α-cristobalite SiO2(101) with 4.9 single silanols per nm², etch step (*CH2)SiF(CH3)2 + HCl(g) → *CH3 + SiClF(CH3)2(g) (HCl breaking the last Si-C back bond), 1.63 nm² cell; HSE06-D3(BJ)//r2SCAN+rVV10; E_LUMO − E_vac of the slab (after the step, any gaseous product desorbed) -1.27 eV